{"formula": "2H-WSe2", "case": "Co_i center, under the most favorable growth conditions for the defect", "xc": "r2SCAN+rVV10 with HSE06 band edges", "energy of defect formation with the Fermi level at the gap centre [eV]": 2.13}
{"formula": "hexagonal Al3BC3", "sg": "P63cm, #185", "case": "H_i center, under the most favorable growth conditions for the defect", "xc": "r2SCAN with HSE06 band edges", "remark": "further charges may be stable", "defect formation energy ΔH_D,q (q = +1, E_F = E_V) [eV]": 0.41, "defect formation energy ΔH_D,q (q = -1, E_F = E_V) [eV]": 3.21, "defect formation energy ΔH_D,q (q = -2, E_F = E_V) [eV]": 6.26, "defect formation energy ΔH_D,q (q = -3, E_F = E_V) [eV]": 8.98}
{"formula": "rhombohedral Ti7Sr2O16", "sg": "R-3, #148", "case": "Sr diffusion via vacancies, ion charge: 2, path: the easiest", "xc": "HSE06 on a learned potential's paths", "migration energy [eV]": 1.30}
{"formula": "monoclinic AgScS2O8", "sg": "C2/m, #12", "case": "(110)-oriented surface, outermost layer O, subsurface S and O, from the bulk band edges", "xc": "HSE06", "VBM depth below vacuum [eV]": 9.85}
{"formula": "rhombohedral ordered Ga1.5Al0.5O3", "sg": "R-3, #148", "xc": "r2SCAN with HSE06 band edges", "p-type pinning level above the valence band edge [eV]": 1.38, "n-type Fermi-level limit below the conduction band edge [eV]": 0.28}
{"formula": "orthorhombic MnB", "sg": "Cmcm, #63", "case": "B diffusion via vacancies, path: the easiest", "xc": "r2SCAN on a learned potential's paths", "migration energy [eV]": 0.97}
{"formula": "high-temperature Ba3YB3O9", "case": "(10-11)-oriented surface, outermost layer a half-occupied layer of YO2, subsurface 2 O, from the bulk band edges", "xc": "HSE06", "VBM depth below vacuum [eV]": 6.88}
{"formula": "orthorhombic SrBa2O3", "sg": "Immm, #71", "case": "(001)-oriented surface, outermost layer Ba, subsurface O", "xc": "r2SCAN", "displacement of surface barium atoms away from the middle of the slab [Å]": -0.05}
{"formula": "rhombohedral NdTlS2", "sg": "R-3m, #166", "case": "N_S center", "xc": "r2SCAN+rVV10 with HSE06 band edges", "remark": "4f levels left out", "charge-state transition level (0/-) referenced to the VBM [eV]": 0.01, "charge-state transition level (0/-) under the CBM [eV]": 2.15}
{"formula": "rhombohedral ordered ZnTe0.25Se0.75", "sg": "R3m, #160", "case": "(10-116)-oriented surface, outermost layer Zn4TeSe3, subsurface Zn4TeSe3, from the bulk band edges", "xc": "r2SCAN+rVV10", "electron affinity χ [eV]": 4.18}
{"formula": "awaruite (Ni3Fe)", "xc": "r2SCAN", "Fe local moment [Bohr magnetons]": 3.19, "Ni local moment [Bohr magnetons]": 0.81, "experimental value": "ordered moment 3.1 μB (single crystal, for Fe, 300 K, atomically ordered, neutron scattering), ordered moment 0.62 μB (Cu3Au type, for Ni, ordered, neutron diffraction)"}
{"formula": "NbO-type WN", "case": "V_W× center, at the W-rich extreme", "xc": "r2SCAN", "formation energy E_f [eV]": 4.18}
{"formula": "orthorhombic GeS", "sg": "Pnma", "case": "Ga on Ge's site, in the growth that favours it most", "xc": "r2SCAN+rVV10 with HSE06 band edges", "defect formation energy ΔH_D,q (q = +1, E_F = E_V) [eV]": 0.79, "defect formation energy ΔH_D,q (q = 0, E_F = E_V) [eV]": 1.14, "defect formation energy ΔH_D,q (q = -1, E_F = E_V) [eV]": 1.78}
{"formula": "orthorhombic InCo2Y", "sg": "Pmma, #51", "case": "(100)-oriented surface, outermost layer a half-occupied layer of Co, subsurface YCoIn", "xc": "r2SCAN", "work function [eV]": 3.87}
{"formula": "β-In2S3", "case": "Cl_S center, 16h site at (0, 0.01, 0.08)", "xc": "r2SCAN with HSE06 band edges", "remark": "further charges may be stable", "charge-state transition level (+/0) referenced to the VBM [eV]": 1.85, "charge-state transition level (+/0) under the CBM [eV]": 0.02}
{"formula": "Cu2PSe4", "sg": "I-42m", "case": "(100) surface, ending in 2 Se over Cu2P", "xc": "r2SCAN", "γ_surf [J m-2]": 0.31}